Calculated properties

We ran r2SCAN on H interstitial in amorphous In-Ti-O (In:Ti = 5:1) (site-averaged) (remark: a learned potential made the glass; not checked against measurements; some of its traps are shallow in r2SCAN, and may ionise in a larger cell) and found that its energy as a hydroxyl beside two trapped electrons less that as a hydride (charge -1) is -0.60 eV.

When H interstitial in amorphous In-Sb-O (In:Sb = 5:1) (site-averaged) is calculated with HSE06 (remark: a learned potential made the glass; not checked against measurements; some of its traps are shallow in r2SCAN, and may ionise in a larger cell), the energy as a hydroxyl beside two trapped electrons less that as a hydride (charge -1) is -1.14 eV.